Computed values

Compound; Symmetry; Case; Theory; Remark; Result
Ge2NiY; Cmcm; (010) biaxial strain, ε = +1%; DFT (PBEsol); -; "DOS near EF (about ±0.2 eV) 0.402 states/eV per atom; E_strained − E_unstrained 1.067 meV/atom; mean biaxial stress (tension positive) 1.113 GPa"
Hf2InP; P63/mmc; +0.75% biaxial strain in the (0001) plane; DFT (PBEsol); -; "DOS near EF (about ±0.2 eV) 0.297 states/eV per atom; E_strained − E_unstrained 1.032 meV/atom; mean biaxial stress (tension positive) 1.170 GPa"
I6TaZr; P-31m; -; DFT-LDA; doubtful: a missing or small moment may come from starting with too little spin, or none; DOS near EF (about ±0.2 eV) 0.813 states/eV per atom
Co7Hf2; C2/m; -; optB88-vdW; -; "DOS near EF (about ±0.2 eV) 1.498 states/eV per atom; near-EF spin polarization -56.83 %; max. atomic spin moment ms 1.144 μB"
Ru2Pt4CoCu; C222; -; DFT-LDA; -; "DOS near EF (about ±0.2 eV) 1.146 states/eV per atom; near-EF spin polarization -8.32 %; max. atomic spin moment ms 1.184 μB"
OSc3; P6_322; (0001) biaxial strain, ε = +1.5%; HSE06 hybrid DFT; -; DOS near EF (about ±0.2 eV) 0.603 states/eV per atom
NbV2As; Cmcm; -; DFT-LDA; -; DOS near EF (about ±0.2 eV) 0.732 states/eV per atom
AgTa3; Pm-3n; -; DFT-LDA; -; DOS near EF (about ±0.2 eV) 1.377 states/eV per atom
Lu3SSe2; Immm; -; DFT (PBEsol); -; DOS near EF (about ±0.2 eV) 0.433 states/eV per atom
AgCu; P21/m; -; r2SCAN meta-GGA; -; DOS near EF (about ±0.2 eV) 0.299 states/eV per atom
AlLaPd; P-6m2; -; r2SCAN meta-GGA; -; "DOS near EF (about ±0.2 eV) 0.761 states/eV per atom; avg. Fermi velocity vF 4.654 10⁵ m/s"
Co2NbNi; P4/mmm; -; DFT-LDA; -; "DOS near EF (about ±0.2 eV) 0.921 states/eV per atom; avg. Fermi velocity vF 2.116 10⁵ m/s; near-EF spin polarization -20.80 %; max. atomic spin moment ms 0.249 μB"